Computed values

formula & system & method & remark & result \\
\hline
hydroxylated monoclinic HfO2(-111), with 2.3 terminal OH and 2.3 bridging OH per nm² & band of the O-H stretch of OH bonded to Hf (one mode per cell) at the reacting site before the step O-H* + TaCl5 → O-TaCl4* + HCl, 1.3 nm² cell & GGA-PBEsol & - & average interatomic distance in the bonds that stretch 0.972 angstrom \\
hydroxylated α-cristobalite SiO$_2$(101) (single silanols, 4.9 OH/nm²) & band of the N-N stretch of NH2 bonded to N (one mode per cell) at the reacting site after the step O-MoCl4* + N2H4 → O-MoCl3(NHNH2)* + HCl (earlier: MoCl5 binds at O-H and loses Cl as HCl), 1.6 nm² per periodic cell & r2SCAN+rVV10 & the product may have lower forms & average interatomic distance in the bonds that stretch 1.332 angstrom; Cartesian spring constant between the bonded atoms along the internuclear axis 35.1 eV/Å² \\
bare Ge(100), with buckled dimers (p(2×2)) & band of the N-C stretch of CH3 bonded to N (mixed with the N-C stretch of CH2 bonded to C and N; rock of CH3 bonded to C; the highest in wavenumber of 3 such; one mode per cell) at the reacting site after the step Hf(NEtMe)4 → Hf(NEtMe)3* + NEtMe*, 1.3 nm² cell & rev-vdW-DF2 & the product may have lower forms & average interatomic distance in the bonds that stretch 1.447 angstrom \\
bare ruthenium (0001) substrate & band of the symmetric Ru-C stretch of CH3 bonded to three Ru (one mode per cell) at the reacting site after the step GaMe3 → GaMe2* + Me*, 1.0 nm² per periodic cell & r2SCAN+rVV10 & the product may have lower forms & average interatomic distance in the bonds that stretch 2.290 angstrom; Cartesian spring constant between the bonded atoms along the internuclear axis 2.1 eV/Å² \\
otherwise clean Si(111)-2×2 with adatoms & band of the Si-H stretch of SiH bonded to four Si (one mode per cell) at the reacting site before the step H* + H* → H2(g) (at an adatom and the nearest rest atom (Si-H and Ge-H)), 1.5 nm² cell & r2SCAN+rVV10 & - & average interatomic distance in the bonds that stretch 1.497 angstrom; Cartesian spring constant between the bonded atoms along the internuclear axis 15.9 eV/Å² \\
bare tungsten (110) substrate & band of the C-C stretch of CH3 bonded to C (mixed with the rock of CH3 bonded to C; skeletal bend at S bonded to C and three W; one mode per cell) at the reacting site after the step EtSH → SEt* + H* (EtSH dissociates at a bond to H), 1.1 nm² per periodic cell & GGA-PBEsol & the product may have lower forms & average interatomic distance in the bonds that stretch 1.508 angstrom \\
bare Ir(111) & band of the antisymmetric Mo-O stretch of O bonded to Ir and Mo (one mode per cell) at the reacting site after the step MoO2Cl2 → MoO2Cl* + Cl*, 1.0 nm² cell & rev-vdW-DF2 & the product may have lower forms & average interatomic distance in the bonds that stretch 1.780 angstrom \\
β-Si3N4(0001) with 6.0 NH2 and 6.0 NH per nm² & band of the antisymmetric N-H stretch of weakly hydrogen-bonded NH2 bonded to Hf and Si (the higher in wavenumber of 2 such; one mode per cell) at the reacting site after the step N-H* + N-HfCl3* → (N)2HfCl2* + HCl (earlier: HfCl4 binds at N-H and loses Cl as HCl), 1.5 nm² cell & r2SCAN+rVV10 & the product may have lower forms & average interatomic distance in the bonds that stretch 1.013 angstrom; Cartesian spring constant between the bonded atoms along the internuclear axis 41.1 eV/Å² \\
hydroxylated α-Al2O3(0001), with 15.3 bridging OH per nm² & band of the O-H stretch of weakly hydrogen-bonded OH bonded to two Al (the lower in wavenumber of 2 such; one mode per cell) at the reacting site before the step O-H* + O-SiMe2(NMe2)* → (O)2SiMe2* + HNMe2 (earlier: SiMe2(NMe2)2 binds at O-H and loses NMe2 as HNMe2), 1.4 nm² cell & GGA-PBEsol & - & average interatomic distance in the bonds that stretch 0.969 angstrom \\
bare Mo(110) & band of the antisymmetric C-H stretch of CH3 bonded to C (mixed with the antisymmetric C-H stretch of CH2 bonded to C and Zn; the 2nd highest in wavenumber of 3 such; one mode per cell) at the reacting site after the step ZnEt2 → ZnEt* + Et*, 1.1 nm² cell & r2SCAN+rVV10 & the product may have lower forms & average interatomic distance in the bonds that stretch 1.095 angstrom; Cartesian spring constant between the bonded atoms along the internuclear axis 29.2 eV/Å²; participation of the named motion in the band 71 % \\
a-InGaZnO$_4$ with 6.9 surface OH sites per nm² & band of the antisymmetric Si-O stretch of O bonded to C and Si (mixed with the O-C stretch of CH2 bonded to C and O; skeletal bend at Si bonded to four O; one mode per cell) at the reacting site after the step O-H* + Si(OEt)4 → O-Si(OEt)3* + EtOH, 1.2 nm² per periodic cell & rev-vdW-DF2 & one small patch, and a learned potential made the glass; the product may have lower forms & average interatomic distance in the bonds that stretch 1.658 angstrom \\
adsorbate-free InAs(110) & band of the In-Cl stretch of Cl bonded to In (one mode per cell) at the reacting site after the step MoO2Cl2 → MoO2Cl* + Cl*, 1.6 nm² per periodic cell & r2SCAN+rVV10 & the product may have lower forms & average interatomic distance in the bonds that stretch 2.385 angstrom; Cartesian spring constant between the bonded atoms along the internuclear axis 9.3 eV/Å² \\